First-principles data

## ordered SnS0.5Se1.5 in Cm
HSE06+D3 results
calculated energy band gap: 1.5 eV

## cesium molybdenum sulfide (CsMo3S3) in P63/m, (0001) facet, slab thickness = 4.4 Å
PBEsol results
conduction band minimum below the vacuum level: 3.9 eV

## Zn3Hg2Se3Te2 in R3m, (11-20) facet, slab thickness = 4.2 Å
HSE12 results
conduction band minimum below the vacuum level: 3.3 eV

## GaBaP2O8 in P-3, neutral native Ga interstitial, calculated in a cell of 36 atoms
r2SCAN results
maximum host-atom displacement: 0.367 Å

## Pb2SnSTeSe in Cmcm
MACE-MPA-0 (machine-learned potential) results
formation energy per atom: -0.4 eV per atom

## LaPd5Al2 in I4/mmm, (100) surface, 6.2 Å film
HSE06 results
calculated energy band gap: 0.0 eV

## nickel germanide (Ni7Ge) in P-6m2
PBEsol results
total spin magnetic moment of the cell: 4.943 μ_B
highest spin moment of any atom: 0.563 μ_B

## rhodium copper silicide (Rh2CuSi) in P4/mmm
r2SCAN+SOC results
density of states N(E) averaged over approximately EF ± 0.4 eV: 0.442 states/eV per atom

## ordered Ta0.8125Nb0.1875 in Amm2
MS0 results
density of states N(E) averaged over approximately EF ± 0.4 eV: 1.305 states/eV per atom

## magnesium cadmium chloride (MgCd2Cl6) in C2/m, sheet, 3 layers thick
HSE06+D3 results
calculated lowest direct bandgap: 5.359 eV

## La4SbSe3 in Pmmm
PBEsol results
density of states N(E) averaged over approximately EF ± 0.4 eV: 0.547 states/eV per atom

## TiIrRh2 in P4/mmm
r2SCAN results
remark: doubtful
alloy formation enthalpy from the Pm-3m parent compounds TiIr3 and TiRh3: -3.513 meV/atom

## strontium copper oxide (SrCu2O4) in I41/a, S-for-O substitution, 1/16 substitution
HSE06 results
calculated largest gap near EF: 1.626 eV
calculated highest occupied to lowest unoccupied eigenvalue gap: 1.626 eV

## Mg5PdAl intermetallic in P4/mmm, neutral vacancy on the Al sublattice, vs. pure elements, 56 atoms/cell
r2SCAN results
remark: doubtful
formation enthalpy: 0.9 eV

## 4Ha-niobium diselenide, Sb-for-Se substitution (site 4 of 4), 1/24 substitution
r2SCAN+D3(BJ) results
energy of substitution: 2.1 eV

## VRbP2S7 in C2, Br-for-S substitution (site 2 of 4), 1/28 substitution
HISS results
remark: doubtful
calculated largest gap near EF: 1.874 eV
calculated highest occupied to lowest unoccupied eigenvalue gap: 1.874 eV